orthorhombic As2 Ga3 In1 Sb2 in Amm2, orthorhombic, pressurized to 6 GPa; B3LYP+SOC; mean atomic volume 26.0 Å3/atom
orthorhombic Al1 Ba2 Ga1 Sn2 Zn4 in Amm2, orthorhombic; DFT (PBEsol); mean atomic volume 23.1 Å3/atom
triclinic ordered Ba₁.₅Ca₂.₅Cd in P1, triclinic; r2SCAN+D3(BJ); mean atomic volume 41.6 Å3/atom
tetragonal Co3 Fe2 Mn1 in P4/mmm, tetragonal; MACE-MPA-0 (machine-learned potential); mean atomic volume 11.7 Å3/atom